LaYNiCu (Amm2) by GGA-PBEsol → cell volume per atom 21.4 A^3/atom